- Cs2Ni3S4 (Fmmm), temperature: 600, bands: hse06, carriers: electrons, doping: 21: AMSET (r2SCAN's bands fitted to HSE06's, with spin-orbit coupling) fraction of electron scattering due to polar phonons in the pure crystal at 600 K 98 %, Seebeck coefficient at 600 K and an electron concentration of 10²¹ cm⁻³ (AMSET) -138 μV K⁻¹